First-principles data

formula, space group, functional, d_NN(La–Ir) [Å], d_NN(La–Au) [Å]
AuIrLa4, P21/m, r²SCAN, 2.77, 3.02